formula & case & theory & remark & result \\
\hline
H-covered Si(001)-2×1, strained by −3.0% in its plane & reaction H* + H* → H2(g) (recombinative desorption; both atoms leave one Si atom) with both atoms from the first of two neighbouring top atoms that aren't dimerised (SiH-H and SiH-H), 2.22 nm² cell & transition-state theory on r²SCAN+rVV10 & this method missed its lab check on barriers & log k (base 10, s⁻¹), 400 °C -0.6; log k (base 10, s⁻¹), 600 °C 3.0; log k (base 10, s⁻¹), 800 °C 5.2; log k (base 10, s⁻¹), 1000 °C 6.8 \\
otherwise bare Ge(001)-2×1 with a single-atomic-layer Si termination & reaction Cl* + H* → HCl(g) (recombinative desorption) at neighbouring atoms of two dimers in one row (Si-Cl and Si-H), A = 2.56 nm² per surface cell & transition-state theory on RPBE//r²SCAN+rVV10 & r2SCAN+rVV10 missed its lab check on barriers; a state with two lone dangling bonds may have a lower, spin-polarized form; the products lie above the transition state; the saddle may be that of another motion & log k (base 10, s⁻¹), 300 °C -3.2; log k (base 10, s⁻¹), 400 °C -0.7; log k (base 10, s⁻¹), 500 °C 1.2 \\
amorphous SiO2 with 4.1 OH per nm² & etch step (*O)3Si(OH) + H2O(g) + H2O(g) → (*O)2Si(OH)2 + *OH + H2O(g) (H2O breaking the Si-O back bond, with a second H2O as the proton's relay), at a site where one Si atom starts bonded to O at 1.59, O at 1.61, O at 1.64, O at 1.65 Å, 1.45 nm² cell & transition-state theory on rev-vdW-DF2//r²SCAN+rVV10 & r2SCAN+rVV10 missed its lab check on barriers; a higher saddle may lie on the way; one patch of a glass that a learned potential made; one site of one small amorphous model; the surface is metastable, as it has a lower form & log10(k/s⁻¹) from the adsorbed state at 25 °C -10.0; log10(k/s⁻¹) from the adsorbed state at 250 °C -0.9; log10(k/s⁻¹) from the adsorbed state at 600 °C 3.8 \\